Computed values

revTPSS run on rock-salt rubidium chloride in Fm3̄m, no. 225 finished: formation enthalpy = -2.01 eV atom⁻¹ [measured: formation enthalpy -435.5 kJ/mol (298 K)]